First-principles data

Within r²SCAN on r²SCAN+rVV10 geometries, a slab model of the monoclinic Hf0.5Zr0.5O2 (011) surface (P21/c, free-standing, 8 cation layers) (alternating Hf/Zr layers, 1 substitution(s) of 2 Cl for one O per 38 Å² cell on each side) (remark: not checked against measurements) is found to have a γ_surf (mean of both faces, relative to the crystal and free HCl and H2O at 0 K) of 0.52 J/m², an E_rel w.r.t. bulk monoclinic P21/c, HCl(g) and H2O(g) at 0 K of 151.4 meV per cation, a total-energy change per oxygen atom of the bare film replaced by 2 Cl, with uptake of HCl and release of H2O (exothermic if negative) of -2.698 eV and a magnitude of the vacuum-level step across the film of 0.04 eV.